Compound  System  Functional  Remark  Result
clean C54-TiSi2(001)  Si atom (bonded to 2 H and 2 N, and to Si of the surface) of intact adsorbed SiH2(NEt2)2, coverage 0.64 × 10¹⁴ cm⁻²  r²SCAN+rVV10  the thin slab distorts; the surface is metastable, as it has a lower form; partly dissociated, with a bond stretched by over 18%  length of the shortest silicon–hydrogen bond 1.50 Å; maximum Si–H bond length 1.52 Å; bond distance R(Si–N) 2.04 Å; length of the Si–Si bond to the surface 2.40 Å; height along the surface normal, measured from the adsorbate-free slab's topmost heavy atom 2.2 Å
bare NiSi(010), in the setting Pnma, whose b is the shortest axis  Si atom (bonded to 2 H and 2 Cl, and to Si of the surface) of intact adsorbed SiH2Cl2, coverage 0.89 per nm²  r²SCAN+rVV10  the thin slab distorts; the surface is metastable, as it has a lower form; at best metastable, as a reacted form is lower  length of the shortest silicon–hydrogen bond 1.48 Å; maximum Si–H bond length 1.63 Å; length of the shortest silicon–chlorine bond 2.29 Å; maximum Si–Cl bond length 2.33 Å; length of the Si–Si bond to the surface 2.38 Å; height along the surface normal, measured from the adsorbate-free slab's topmost heavy atom 2.0 Å
clean NiAl(110)  Si atom (in H7NSi3; bonded to 2 H and N, and to 2 Ni and Al of the surface) of reacted trisilylamine (split into H7NSi3 (on Al and Ni) and 2 × H (on Ni)), coverage 1.08 × 10¹⁴ cm⁻²  r²SCAN+rVV10  other products may be lower  length of the shortest silicon–hydrogen bond 1.49 Å; maximum Si–H bond length 1.68 Å; bond distance R(Si–N) 1.81 Å; distance from Si to the nearest surface Ni atom 2.22 Å; largest Si(adsorbate)–Ni(surface) bond distance 2.38 Å; distance from adsorbate Si to the bonded surface Al atom 2.58 Å
clean MgO(100)  Si atom (in H9NSi3; bonded to 2 H and N, and to O of the surface) of reacted trisilylamine (rearranged), coverage 0.71 × 10¹⁴ cm⁻²  r²SCAN+rVV10  other products may be lower  length of the shortest silicon–hydrogen bond 1.48 Å; maximum Si–H bond length 1.51 Å; bond distance R(Si–N) 1.70 Å; distance from adsorbate Si to the bonded surface O atom 1.68 Å; height along the surface normal, measured from the adsorbate-free slab's topmost heavy atom 1.9 Å
gaseous (diisopropylamino)silane (SiH3(NiPr2))  Si atom (bonded to 3 H and N), free gas-phase molecule  r²SCAN+rVV10  -  length of the shortest silicon–hydrogen bond 1.48 Å; maximum Si–H bond length 1.49 Å; bond distance R(Si–N) 1.72 Å
bare m-HfO2(-111) surface  Si atom (in SiH3; bonded to 3 H, and to O of the surface) of reacted Si2H6 (split into SiH3 (on O) and SiH3 (on Hf)), coverage 0.76 × 10¹⁴ cm⁻²  r²SCAN+rVV10  other products may be lower  length of the shortest silicon–hydrogen bond 1.48 Å; maximum Si–H bond length 1.53 Å; distance from adsorbate Si to the bonded surface O atom 1.63 Å; height along the surface normal, measured from the adsorbate-free slab's topmost heavy atom 1.6 Å
β-Si3N4(0001) with 6.0 NH2 and 6.0 NH per nm²  Si atom (bonded to 2 H, and to N of the surface) of intact adsorbed SiH2, coverage 0.67 per nm²  r²SCAN+rVV10  -  length of the shortest silicon–hydrogen bond 1.52 Å; maximum Si–H bond length 1.53 Å; distance from adsorbate Si to the bonded surface N atom 1.97 Å; height along the surface normal, measured from the adsorbate-free slab's topmost heavy atom 1.7 Å